DFT-LDA predicts that In-site Cd (next to 4 As) in In₅As₃S₃ (Pm) (1/15 substitution) (remark: doubtful: it includes the strain energy of another functional's geometry) has a ΔE_sub of 0.9 eV.

DFT (PBEsol) gives Sn-site Al in A15 Ta₃Sn (1/16 substitution) a ΔE_sub of -0.1 eV.

r2SCAN meta-GGA gives Se-site As (site 1 of 2) in Pb₃SSe₂ (P1̄) (1/8 substitution) (remark: doubtful) a ΔE_sub of 1.6 eV.

PET-OMAD-S (machine-learned potential) predicts that Si-site Pb (9-fold site) in BaRh₆Si₄ (P6̄m2) (1/12 substitution) has a ΔE_sub of 3.7 eV.

optPBE-vdW predicts that Fe-site Zn in FePt₂Ni (P4mm) (1/8 substitution) (remark: doubtful: it includes the strain energy of another functional's geometry) has a ΔE_sub of -0.3 eV.

MACE-MPA-0 (machine-learned potential) gives Al-site Cr (next to 9 Al and 3 Mn) in gamma2-Mn₅Al₈ (1/16 substitution) a ΔE_sub of -0.6 eV.

HSE06 hybrid DFT predicts that Ti-site Zr in TiCoAl (I4mm) (1/9 substitution) (remark: doubtful: it includes the strain energy of another functional's geometry) has a ΔE_sub of 0.3 eV.

vdW-DF2 gives P-site Se (site 2 of 2) in MgP₂ (Pna2₁) (1/16 substitution) a ΔE_sub of 0.7 eV.